crystal; space group; system; method; energy of formation [eV per atom]; lab value
Al5Mo3Ti2; R-3m; -; DFT-r2SCAN; -0.24; -
Ge4Hg3; P-3m1; -; r²SCAN+rVV10; 0.06; -
B2Be; F-43m; -; DFT-r2SCAN; -0.01; B2Be (phase not stated): formation enthalpy -15.5 kcal/mol (298 K)
Ba3Ni3As4; P-62m; -; DFT-r2SCAN; -0.68; -
AuGeV2; P4; -; DFT-r2SCAN; -0.23; -
CaBe3O4; P-62c; -; DFT-r2SCAN; -2.96; -
BO; Pnnm; -; r²SCAN+rVV10; -1.95; -
LaMn2GeSi; I4mm; -; DFT-r2SCAN; -0.64; -
As4Mg3Sb2; I4_122; -; r²SCAN+rVV10; -0.32; -
VP2O7; Pbca; -; r²SCAN+U; -2.43; -
Au4ZrO4; C2; -; DFT-r2SCAN; -1.20; -
CsEu2F7; Fd-3m; -; r²SCAN+rVV10; -3.86; -
Na2HgSiO4; Pc; -; DFT-r2SCAN; -1.98; -
Cu3Si3Ti; Cmcm; -; DFT-r2SCAN; -0.23; -
Co3O8Zn2; P6_3mc; -; r²SCAN+U; -1.18; -
Sr5GeAs2; C2/c; no spin; DFT-r2SCAN; -1.08; -
Mg2O4Ru; P4_122; -; DFT-r2SCAN; -2.17; -
Ca2GaN4P; I-4; -; DFT-r2SCAN; -1.07; -
As10Ba5Fe8Ru2; I4/m; -; DFT-r2SCAN; -0.65; -
Ba3Bi2; Pnma; -; r²SCAN+rVV10; -1.16; -
CrO6OsSr2; R-3; -; DFT-r2SCAN; -2.44; -
CuIr2O6; P42/mnm; -; r²SCAN+U+rVV10; -0.89; -
Cu2NiIn; P4mm; -; DFT-r2SCAN; 0.02; -
K4LiSn2N3; P212121; -; DFT-r2SCAN; -0.24; -
RbInGeCl6; P21; -; DFT-r2SCAN; -1.43; -
La2Te3; Pnma; -; r²SCAN+rVV10; -1.89; La2Te3 (I-43d): formation enthalpy -724 kJ/mol (298 K)
O5SbW; P1; -; r²SCAN+rVV10; -1.89; -
Ga3NbV4; Im-3m; -; DFT-r2SCAN; -0.25; -
TiSnSi; Cmcm; -; DFT-r2SCAN; -0.43; -
B2S2Te; P-1; -; r²SCAN+rVV10; -0.37; -
Cu2O6RhTi; P1; -; DFT-r2SCAN; -1.50; -
CsCuFe2Se4; P2; -; DFT-r2SCAN; -0.67; -